DFT results

Formula, Symmetry, Case, Functional, Remark, Result
CdHgSeTe, #156, "neutral Hg monovacancy, 36-atom cell, from the pure elements", PBE+D4, doubtful: it includes the strain energy of another functional's geometry, defect formation energy 1.91 eV
thallous chloride (001), #225, 6.5 Å film, DFT (PBEsol), doubtful: it includes the strain energy of another functional's geometry, surface energy per unit area 0.06 J/m2